First-principles data

compound & system & method & remark & result \\
\hline
F/Si(111), coverage 7.8 F nm⁻², adsorbed on the clean 2×2 adatom/rest-atom reconstruction & surface area of 1.53 nm² per cell & r²SCAN+rVV10 & a rebuilt layer, which a real surface needn't reach; from a provisional projection & mean ICOHP of the intact back bonds to Si before the modification (surface Si bonded to 1 F of the added atoms) -5.12 eV; mean ICOHP of the intact back bonds to Si after the modification (surface Si bonded to 1 F of the added atoms) -5.61 eV \\
4H-SiC(000$\bar{1}$):H (1 ML H on the top C layer) after substitution of 3.1 H nm⁻² by Br & surface area of 0.98 nm² per cell & r²SCAN+rVV10 & from a provisional projection; on the hexagonally stacked one of this polytype's two terraces & mean ICOHP of the intact back bonds to Si before the modification (surface C bonded to 1 Br of the added atoms) -7.27 eV; mean ICOHP of the intact back bonds to Si after the modification (surface C bonded to 1 Br of the added atoms) -7.24 eV \\
rearranged form of bare C54-TiSi$_{2}$(001), after adsorbing 15.3 Br per nm² & surface area of 1.57 nm² per cell & r²SCAN+rVV10 & a lower structure may exist; a rebuilt layer, which a real surface needn't reach; from a provisional projection; r2SCAN+rVV10's magnetism here may be an artefact & mean ICOHP of the intact back bonds to Si before the modification (lifted surface Ti bonded to 4 Br of the added atoms) -2.03 eV; mean ICOHP of the intact back bonds to Si after the modification (lifted surface Ti bonded to 4 Br of the added atoms) -1.37 eV \\